Computed values

Calculations on the reaction Al(CH3CH(CH2)CH3)(EtCp)* → Al(EtCp)* + CH3CH(CH2)CH3* on Al-terminated RuAl(100) with rev-vdW-DF2 (remark: this method puts whole depositions too far uphill) yield a reaction energy (each species adsorbed separately) of 0.47 eV.

With r2SCAN+rVV10, we obtain for Si-doped layered hexagonal Al<sub>0.75</sub>Sc<sub>0.25</sub>N with charge-compensating cation vacancies (Si on 6.25%, vacancies on 2.08% of cation sites), layers held flat (in-plane cell vectors of the wurtzite phase's (0001) plane scaled by -2% biaxial strain, one special quasi-random Al<sub>32</sub>Sc<sub>12</sub>Si<sub>3</sub>N<sub>48</sub> cell) a volume per cation site of 19.86 Å³, a c/a ratio of 1.470 and a mean in-plane stress (positive if tensile) of -37.0 GPa.

Calculations on a C atom (bonded to H, 2 C and Mo, and to Ru of the surface) of intact adsorbed Mo(C6H6)2 on Ru(0001), with a quarter layer of O in hcp hollows (2×2) (coverage 0.99 per nm²) with r2SCAN+rVV10 (remark: partly dissociated, with a bond stretched by over 18%; at best metastable, as a reacted form is lower; a bond of the surface opens) yield a bond length C-H of 1.16 Å, a shortest bond length C-C of 1.44 Å, a longest bond length C-C of 1.45 Å, a bond length C-Mo of 2.20 Å, a bond length C-Ru (to the surface) of 2.45 Å and a height above the adsorbate-free surface's top heavy atom of 1.4 Å.

With LDA on r2SCAN+rVV10 geometries, we obtain for a freestanding (010)-oriented HfO<sub>2</sub> thin film 4 cation layers thick, cut from the ferroelectric orthorhombic Pca2_1 phase (polar axis: c, adsorbed H<sub>2</sub>O: 2 per face, cell area: 26 Å²) (remark: the same calculation in r2SCAN+rVV10 missed its lab check; the bare film is only metastable) an energy change from the bare film (per H2O taken up, negative if favorable) of -2.148 eV.

Calculations on a P interstitial defect in cubic lanthanum oxide (Ia-3, cubic) with DFT-HSE06 (remark: a lower state may be missing; r2SCAN misplaces the host's 4f levels; an unsure finite-size correction; the host's gap may be too narrow; this method missed its lab check) yield a transition level above valence band (+5/+3) of 2.60 eV and a transition level below conduction band (+5/+3) of 2.35 eV.

Calculations on the 12 non-hydroxyl O atoms (those within 4 Å of the defect) at interstitial H (charge +1; as a hydroxyl; nearest metals Zn at 2.2 Å, Ga at 2.3 Å, Zn at 2.4 Å, Zn at 2.6 Å and Ga at 2.6 Å) in amorphous Ga-Zn oxide (Ga:Zn = 1:1) with DFT-r2SCAN (remark: not checked against measurements; a learned potential made the glass; without the cell's charged background, about 0.2 eV higher per unit of positive charge) yield a mean initial-state O 1s binding-energy shift (relative to the same atoms without the defect) of 0.10 eV.

With r2SCAN+rVV10 on rescaled r2SCAN geometries, we obtain for the V_Si–P complex in rhodium silicide (Pnma, orthorhombic) (P coordinated by 6 Rh and 2 Si, vacancy formation energy included, P referenced to P2 gas and removed Si to elemental Si) (remark: not checked against measurements) a solution energy (without zero-point energy) of -0.95 eV and a solution energy (with zero-point energy from r2SCAN) of -0.92 eV.

Calculations on La on Zr's site next to P on Si's site in ZrSiO4 (I41/amd) (in its lowest form at each charge) with DFT-HSE06 (remark: not checked against measurements) yield a relaxation volume (charge +1, Fermi level at the valence band top) of 16.7 Å³ and a relaxation volume (charge +1, Fermi level at the conduction band bottom) of 21.1 Å³.